| compound | space group | functional | remark | result | measured |
|---|---|---|---|---|---|
| hexagonal RuCaO3 | P6322, #182 | MACE-MPA-0 (machine-learned potential) | - | Hill-averaged shear modulus GH 43.74 GPa; Young's modulus E in the Hill approximation 115.5 GPa; elastic stiffness c11 150.2 GPa; elastic stiffness c12 82.84 GPa; elastic stiffness c13 68.23 GPa; elastic stiffness c33 241.2 GPa | - |
| monoclinic InAlGa2As2Sb2 | C2/m, #12 | PET-OMAD-S (machine-learned potential) | - | Hill-averaged shear modulus GH 22.54 GPa; Young's modulus E in the Hill approximation 58.38 GPa; largest normal-mode wavenumber at the simulation cell's Brillouin-zone center 332.9 1/cm; ΔH_mix relative to GaAlAsSb (P2/m) and GaInAsSb (P2/m) -1.854 meV per atom; ν (Hill average) 0.295; hardness (Vickers, empirical estimate) 3.403 GPa | - |
| monoclinic In4AlCu3Ni2 | Cm, #8 | MACE-MPA-0 (machine-learned potential) | - | Hill-averaged shear modulus GH 38.36 GPa; Young's modulus E in the Hill approximation 101.1 GPa; largest normal-mode wavenumber at the simulation cell's Brillouin-zone center 300.2 1/cm; ΔH_mix relative to Ni2Cu3Al5 (Cm) and Ni2Cu3In5 (Cm) 7.734 meV per atom; ν (Hill average) 0.318; longitudinal acoustic velocity (polycrystalline average) 4.231 km s⁻¹ | - |
| orthorhombic SnMgCs2 | Cmcm, #63 | DFT (PBEsol) | - | Hill-averaged shear modulus GH 5.39 GPa; Young's modulus E in the Hill approximation 13.98 GPa; largest normal-mode wavenumber at the simulation cell's Brillouin-zone center 296.4 1/cm; ν (Hill average) 0.298; longitudinal acoustic velocity (polycrystalline average) 2.239 km s⁻¹; S-wave velocity of the polycrystalline material 1.202 km s⁻¹ | - |
| orthorhombic Al6RhNi2Co2Ru | Pmm2, #25 | MACE-MPA-0 (machine-learned potential) | - | Hill-averaged shear modulus GH 96.86 GPa; Young's modulus E in the Hill approximation 247.2 GPa; largest normal-mode wavenumber at the simulation cell's Brillouin-zone center 377.3 1/cm; ΔH_mix relative to RuCo2Ni3Al6 (Pmm2) and RuCo2Rh3Al6 (Pmm2) 0.953 meV per atom; ν (Hill average) 0.276; longitudinal acoustic velocity (polycrystalline average) 6.843 km s⁻¹ | - |
| hexagonal Ag3Y3Si2Ge | P-62m, #189 | PET-OMat-S (machine-learned potential) | - | Hill-averaged shear modulus GH 47.09 GPa; Young's modulus E in the Hill approximation 119.0 GPa; elastic stiffness c11 135.4 GPa; elastic stiffness c12 44.54 GPa; elastic stiffness c13 66.60 GPa; elastic stiffness c33 131.9 GPa | - |
| orthorhombic FeNb8 | Fmmm, #69 | MEAM (force field) | - | Hill-averaged shear modulus GH 36.41 GPa; Young's modulus E in the Hill approximation 102.1 GPa; ν (Hill average) 0.402; longitudinal acoustic velocity (polycrystalline average) 5.080 km s⁻¹; S-wave velocity of the polycrystalline material 2.060 km s⁻¹; ΘD (elastic) 269.1 K | - |
| rhombohedral Al2In4P3Sb2As | R3, #146 | PET-OMAD-S (machine-learned potential) | - | Hill-averaged shear modulus GH 25.14 GPa; Young's modulus E in the Hill approximation 65.57 GPa; elastic stiffness c11 88.71 GPa; elastic stiffness c12 41.07 GPa; elastic stiffness c13 33.19 GPa; elastic stiffness c33 110.0 GPa | - |
| Ni5Ag3 | Fmmm | MACE-MPA-0 (machine-learned potential) | - | Hill-averaged shear modulus GH 51.35 GPa; Young's modulus E in the Hill approximation 136.2 GPa; largest normal-mode wavenumber at the simulation cell's Brillouin-zone center 231.4 1/cm; ν (Hill average) 0.326; longitudinal acoustic velocity (polycrystalline average) 4.589 km s⁻¹; S-wave velocity of the polycrystalline material 2.330 km s⁻¹ | - |
| rhombohedral YCaPS | R3m, #160 | HSE06 hybrid DFT | - | Hill-averaged shear modulus GH 49.40 GPa; Young's modulus E in the Hill approximation 119.9 GPa; elastic stiffness c11 137.5 GPa; elastic stiffness c12 35.86 GPa; elastic stiffness c13 39.96 GPa; elastic stiffness c33 122.5 GPa | - |
| orthorhombic GaInSrO4 | Imma, #74 | MACE-MPA-0 (machine-learned potential) | - | Hill-averaged shear modulus GH 34.12 GPa; Young's modulus E in the Hill approximation 93.29 GPa; largest normal-mode wavenumber at the simulation cell's Brillouin-zone center 597.4 1/cm; ΔH_mix relative to SrIn2O4 (Fd-3m) and SrGa2O4 (Fd-3m) 9.928 meV per atom; ν (Hill average) 0.367; longitudinal acoustic velocity (polycrystalline average) 5.413 km s⁻¹ | - |
| Mg2SiO4 | P-3m1 | SevenNet-0+D3(BJ) (machine-learned potential) | - | Hill-averaged shear modulus GH 67.44 GPa; Young's modulus E in the Hill approximation 168.8 GPa; elastic stiffness c11 170.1 GPa; elastic stiffness c12 72.09 GPa; elastic stiffness c13 62.09 GPa; elastic stiffness c33 312.6 GPa | Mg2SiO4 (gamma): shear modulus 119 GPa; Mg2SiO4 (orthorhombic, Pnma): Young's modulus 201 GPa (polycrystal, 293 K, isotropic average from single-crystal data) |
| hexagonal InIrHf | P-62m, #189 | PET-MAD-S 1.6 (machine-learned potential) | - | Hill-averaged shear modulus GH 64.72 GPa; Young's modulus E in the Hill approximation 170.1 GPa; elastic stiffness c11 265.7 GPa; elastic stiffness c12 145.5 GPa; elastic stiffness c13 123.0 GPa; elastic stiffness c33 149.3 GPa | - |
| hexagonal Al3Co2Ti3 | P-62m, #189 | EAM (force field) | doubtful: it relaxed to a cell whose proportions differ from the given one's by over 8% | Hill-averaged shear modulus GH 28.40 GPa; Young's modulus E in the Hill approximation 76.62 GPa; elastic stiffness c11 108.4 GPa; elastic stiffness c12 68.93 GPa; elastic stiffness c13 68.28 GPa; elastic stiffness c33 138.8 GPa | - |
| tetragonal ZnFe8 | I4/mmm, #139 | PET-OMat-S (machine-learned potential) | - | Hill-averaged shear modulus GH 60.39 GPa; Young's modulus E in the Hill approximation 154.7 GPa; elastic stiffness c11 165.5 GPa; elastic stiffness c12 100.8 GPa; elastic stiffness c13 90.88 GPa; elastic stiffness c33 163.1 GPa | - |
| rhombohedral CuNi3Co3 | R3m, #160 | SevenNet-0 (machine-learned potential) | - | Hill-averaged shear modulus GH 56.16 GPa; Young's modulus E in the Hill approximation 152.7 GPa; elastic stiffness c11 286.9 GPa; elastic stiffness c12 149.0 GPa; elastic stiffness c13 120.2 GPa; elastic stiffness c33 283.3 GPa | - |
| RhCo3Ni2 | P3m1 | SevenNet-l3i5 (machine-learned potential) | - | Hill-averaged shear modulus GH 75.02 GPa; Young's modulus E in the Hill approximation 201.8 GPa; elastic stiffness c11 350.2 GPa; elastic stiffness c12 205.7 GPa; elastic stiffness c13 125.8 GPa; elastic stiffness c33 345.2 GPa | - |
| tetragonal Au2YMg | P4/mmm, #123 | DFT (PBEsol) | - | Hill-averaged shear modulus GH 32.88 GPa; Young's modulus E in the Hill approximation 87.84 GPa; elastic stiffness c11 115.2 GPa; elastic stiffness c12 65.34 GPa; elastic stiffness c13 79.31 GPa; elastic stiffness c33 131.3 GPa | - |
| orthorhombic Cd8S2O3SeTe2 | Pmm2, #25 | SevenNet-0 (machine-learned potential) | doubtful: it relaxed to a cell whose proportions differ from the given one's by over 8% | Hill-averaged shear modulus GH 9.50 GPa; Young's modulus E in the Hill approximation 27.01 GPa; largest normal-mode wavenumber at the simulation cell's Brillouin-zone center 335.0 1/cm; ν (Hill average) 0.421; longitudinal acoustic velocity (polycrystalline average) 3.535 km s⁻¹; S-wave velocity of the polycrystalline material 1.303 km s⁻¹ | - |
| monoclinic AlSc2Y3N6 | Cm, #8 | DFT (PBEsol) | - | Hill-averaged shear modulus GH 118.0 GPa; Young's modulus E in the Hill approximation 290.0 GPa; ν (Hill average) 0.229 | - |
| monoclinic Sn2HfS2Se4 | C2/m, #12 | PET-OMat-S+D3(BJ) (machine-learned potential) | - | Hill-averaged shear modulus GH 19.69 GPa; Young's modulus E in the Hill approximation 49.84 GPa; ν (Hill average) 0.266 | - |
| monoclinic ZnCa3Sr | Cm, #8 | MACE-MPA-0 (machine-learned potential) | - | Hill-averaged shear modulus GH 9.22 GPa; Young's modulus E in the Hill approximation 23.77 GPa; ν (Hill average) 0.289; longitudinal acoustic velocity (polycrystalline average) 3.592 km s⁻¹; S-wave velocity of the polycrystalline material 1.956 km s⁻¹; ΘD (elastic) 193.8 K | - |
| monoclinic Cd8S4SeTe3 | Cm, #8 | DFT (PBEsol) | - | Hill-averaged shear modulus GH 14.38 GPa; Young's modulus E in the Hill approximation 39.35 GPa; ν (Hill average) 0.368 | - |
| orthorhombic NaKC2 | Pnma, #62 | PET-OMAD-S (machine-learned potential) | - | Hill-averaged shear modulus GH 12.92 GPa; Young's modulus E in the Hill approximation 33.42 GPa; ν (Hill average) 0.293; longitudinal acoustic velocity (polycrystalline average) 4.827 km s⁻¹; S-wave velocity of the polycrystalline material 2.612 km s⁻¹; ΘD (elastic) 326.0 K | - |
| tetragonal CuSr2 | I4/mmm, #139 | PET-OMAD-S (machine-learned potential) | - | Hill-averaged shear modulus GH 12.07 GPa; Young's modulus E in the Hill approximation 30.29 GPa; elastic stiffness c11 48.57 GPa; elastic stiffness c12 8.95 GPa; elastic stiffness c13 8.66 GPa; elastic stiffness c33 37.26 GPa | - |
| orthorhombic Sn3PdInNi6Sb | Pmm2, #25 | PET-OMat-S (machine-learned potential) | - | Hill-averaged shear modulus GH 40.43 GPa; Young's modulus E in the Hill approximation 108.8 GPa; largest normal-mode wavenumber at the simulation cell's Brillouin-zone center 262.3 1/cm; ΔH_mix relative to Ni6In2Sn3Sb (Pmm2) and Ni6Pd2Sn3Sb (Pmm2) -9.989 meV per atom; ν (Hill average) 0.346; longitudinal acoustic velocity (polycrystalline average) 4.475 km s⁻¹ | - |
| tetragonal CaSrTe4 | P4/nbm, #125 | SevenNet-0 (machine-learned potential) | - | Hill-averaged shear modulus GH 9.14 GPa; Young's modulus E in the Hill approximation 25.16 GPa; elastic stiffness c11 42.98 GPa; elastic stiffness c12 38.05 GPa; elastic stiffness c13 24.62 GPa; elastic stiffness c33 45.27 GPa | - |
| orthorhombic Rh5CoMo2 | Amm2, #38 | MACE-MPA-0 (machine-learned potential) | - | Hill-averaged shear modulus GH 141.2 GPa; Young's modulus E in the Hill approximation 364.2 GPa; largest normal-mode wavenumber at the simulation cell's Brillouin-zone center 219.5 1/cm; ΔH_mix relative to MoCo3 (P63/mmc) and MoRh3 (P63/mmc) 16.56 meV per atom; ν (Hill average) 0.290; longitudinal acoustic velocity (polycrystalline average) 6.471 km s⁻¹ | - |
| CsSnSb | P63mc | PET-OMat-S (machine-learned potential) | - | Hill-averaged shear modulus GH 8.99 GPa; Young's modulus E in the Hill approximation 23.41 GPa; elastic stiffness c11 30.37 GPa; elastic stiffness c12 18.22 GPa; elastic stiffness c13 12.48 GPa; elastic stiffness c33 30.15 GPa | - |
| monoclinic LaNa2SbTeS3 | Pm, #6 | r2SCAN meta-GGA | - | Hill-averaged shear modulus GH 17.42 GPa; Young's modulus E in the Hill approximation 45.12 GPa; ν (Hill average) 0.295; longitudinal acoustic velocity (polycrystalline average) 3.796 km s⁻¹; S-wave velocity of the polycrystalline material 2.046 km s⁻¹; ΘD (elastic) 228.2 K | - |
| orthorhombic Al4Pt5PdCa2 | Cmmm, #65 | SevenNet-0 (machine-learned potential) | - | Hill-averaged shear modulus GH 40.14 GPa; Young's modulus E in the Hill approximation 109.3 GPa; largest normal-mode wavenumber at the simulation cell's Brillouin-zone center 356.1 1/cm; ΔH_mix relative to CaPt3Al2 (P6/mmm) and CaPd3Al2 (P6/mmm) -5.915 meV per atom; ν (Hill average) 0.362; longitudinal acoustic velocity (polycrystalline average) 4.362 km s⁻¹ | - |
| monoclinic In2Ag4Ba3 | C2/m, #12 | PET-MAD-S 1.6 (machine-learned potential) | - | Hill-averaged shear modulus GH 14.45 GPa; Young's modulus E in the Hill approximation 38.13 GPa; largest normal-mode wavenumber at the simulation cell's Brillouin-zone center 135.8 1/cm; ν (Hill average) 0.319; longitudinal acoustic velocity (polycrystalline average) 2.890 km s⁻¹; S-wave velocity of the polycrystalline material 1.490 km s⁻¹ | - |